compound  system  functional  remark  Ge 3d5/2 core-level binding energy (CLBE, from the surface's pre-adsorption vacuum level, aligned to one measured peak) [eV]  binding energy offset of the germanium 3d5/2 photoemission peak from the substrate's own peak [eV]  final-state contribution to the Ge 3d5/2 core-level shift relative to the substrate peak [eV]
dimer-reconstructed Si$_{0.5}$Ge$_{0.5}$(100) bearing OH on Si and H on Ge in all dimers, in an alternating left-right pattern along the row  surface Ge atom (bonded to H, Si and Ge, and to Mo of the adsorbate; 1.4 Å below the adsorbate-free surface's top heavy atom) beside reacted MoF6 (split into F5Mo (on Ge) and F (on Si)), adsorption density 0.82 nm⁻²  r2SCAN ΔSCF on r2SCAN+rVV10 geometries  its lab check passed, but had no case like this; one random arrangement of the alloy; a 3p hole stands in for the 3d one; other products may be lower; less sure, as electrons probably drifted into a level that the hole pulls down  33.41  0.09  -0.02